Computed values

LaNdAl2O6 [R32], temperature: 300, grain: 20 by DFT-HSE06 → κL along the highest-κL direction (BTE, HSE06, 300 K) 8.07 W m-1 K-1, orientation-averaged phonon thermal conductivity at 300 K excluding phonon-isotope scattering (BTE with the HSE06 hybrid functional) 6.52 W m-1 K-1, fraction of the scattering of heat-carrying phonons arising from four-phonon (4ph) processes in an HSE06 Boltzmann transport calculation at 300 K 13.0 %, phonon mean free path at 50% cumulative lattice thermal conductivity at 300 K (BTE, HSE06) 3.2 nm, aa component of the lattice thermal conductivity tensor at 300 K (phonon Boltzmann equation, DFT-HSE06) 5.72 W m-1 K-1, lattice contribution to the thermal conductivity along b at 300 K (Boltzmann transport, HSE06 hybrid functional) 5.72 W m-1 K-1
Li₂Sc₂CO₂ [R3̄m] by DFT-r2SCAN → B0 137 GPa